Calculated properties

- oxygen vacancy near the a-ZrO2/a-Al2O3 interface, 0.9 Å into the a-Al2O3 from interface 1: HSE06 (remark: one site in one model; includes a wider rearrangement of the stack; a lower structure may be missing; this method missed its lab check) (+2/0) charge transition level above the VBM of amorphous ZrO2 4.11 eV